DFT results

| compound | space group | system | method | remark | result |
|---|---|---|---|---|---|
| Ag-Au-Ni-In compound AgAuNi6In2 | Cm | - | PBEsol | - | formation energy 0.03 eV per atom |
| nickel copper tin antimonide Ni2Cu4Sn7Sb | Pm | - | PET-OMat-S (machine-learned potential) | - | formation energy -0.05 eV per atom |
| WMo2Se3Te3 | - | neutral Te-on-Se antisite (next to 3 Mo) in a sheet, 27-atom cell | mTASK | doubtful | ionization energy 4.67 eV |
| Mg3Ru3Ga2B | P-62m | - | optB88-vdW | - | density of states within about 0.4 eV of the Fermi level 0.545 states/eV per atom |